With DD-RSH-CAM, we obtain for Cl on Se's site in GeAsSe [Pnna] (remark: this method missed its lab check) a transition level above valence band (+1/-1) of 1.64 eV and a transition level below conduction band (+1/-1) of 0.84 eV.